- Mg3Nb2O8 (Cmce): HSE06 calculated Eg 6.25 eV
- MnGaN2 (I-42d): r2SCAN volume per atom 11.5 Å³/atom
- antimonic oxide (C2/c): r2SCAN calculated density 6.65 g/cm3, energy relative to competing phases -127 meV atom⁻¹, cohesion energy 4.17 eV atom⁻¹; vs measured: density = 6.7 g/cm³, cohesive energy = 4.2 eV per atom
- LaTiTaO6 (P-31c): HSE06 calculated Eg 5.24 eV